* cubic Rh7Pd (No. 225), gold incorporated on the palladium sublattice (Au(Pd)), 1 in 4: vdW-DF-cx (remark: doubtful: it includes the strain energy of another functional's geometry) ΔE_sub 0.53 eV
* monoclinic BaAg3Sb2 (No. 12), (100)-oriented surface, 7.9 Å film: PBEsol DOS near E_F (about ±0.2 eV) 0.225 states/eV per atom
* cubic La3CdO4 (No. 221), phosphorus incorporated on the oxygen sublattice (P(O)) (next to 6 La), 6.25% P: PBEsol DOS near E_F (about ±0.4 eV) 0.358 states/eV per atom
* cubic HfMoCr4 (No. 216), tantalum incorporated on the hafnium sublattice (Ta(Hf)), 1 in 4: optB86b-vdW DOS near E_F (about ±0.4 eV) 1.174 states/eV per atom
* hexagonal CaCu2Si (No. 194), platinum incorporated on the copper sublattice (Pt(Cu)), 1 in 16: r²SCAN+D3(BJ) ΔE_sub -1.22 eV
* monoclinic ordered Cd0.2Hg0.2Zn0.6Te (No. 8), (010)-oriented surface, 4.4 Å film: HSE06 specific surface energy 0.18 J/m^2
* rhombohedral Au2Sn3 (No. 167): PET-OMat-S (machine-learned potential) arithmetic mean of the Voigt and Reuss shear moduli 9.17 GPa, VRH Young's modulus 26.16 GPa, C11 88.16 GPa, C12 60.87 GPa, C13 57.26 GPa, C33 54.26 GPa
* Ir3Cu (P4/mmm), neutral Cu vacancy, 32-atom cell: r2SCAN DOS near E_F (about ±0.4 eV) 0.806 states/eV per atom
* monoclinic BaSbGaS4 (No. 11), neutral sulfur vacancy (V(S)) (site 2 of 3), 28-atom cell: DD-RSH-CAM calculated widest band gap in the vicinity of the Fermi level 2.779 eV, calculated E_LUMO − E_HOMO 2.779 eV
* tetragonal Pd4Pt5 (No. 139): r2SCAN DOS near E_F (about ±0.4 eV) 1.573 states/eV per atom, arithmetic mean of the Voigt and Reuss shear moduli 56.80 GPa, VRH Young's modulus 157.6 GPa, C11 316.8 GPa, C12 177.2 GPa, C13 207.4 GPa
* ThCr2Si2-type LaCo2P2 (I4/mmm), (101) surface, 7.1 Å film: SevenNet-0 (machine-learned potential) specific surface energy 0.97 J/m^2
* Zr3NbBi (C2/m), (100) surface, 10.9 Å film: r²SCAN+SOC workfunction 3.52 eV